At the PBE level, Zr₃WCo₂Si₃ in Amm2 shows a volume of 15.5 Å³/atom. According to vdW-DF2, a sheet of InBr in Cmcm (2 layers) has a valence band maximum below the vacuum level of 5.33 eV.